DFT results

Compound, Case, Method, Remark, "Base-10 logarithm of the per-site net rate in s⁻¹ at 150 °C, assuming no competing reactions", "Base-10 logarithm of the per-site net rate in s⁻¹ at 250 °C, assuming no competing reactions", "Base-10 logarithm of the per-site net rate in s⁻¹ at 350 °C, assuming no competing reactions", "Base-10 logarithm of the per-site net rate in s⁻¹ at 450 °C, assuming no competing reactions"
amorphous SiO2 with Si-bound CH3 groups at an areal density of 4.1 nm⁻², "reaction MoOCl4 → MoOCl3* + Cl* (opening one of the surface's Si-O bonds), A = 1.45 nm², P = 10 Pa", transition-state theory on optB88-vdW//r2SCAN+rVV10, "r2SCAN+rVV10 missed its lab check on sticking probabilities; a higher saddle may lie on the way; may include the release of crowding strain; one patch of a glass that a learned potential made; the product can fall back, so it assumes a further step that takes 1 s; the slab may have a lower form; with estimated vibrations", -17.6, -16.8, -16.2, -15.8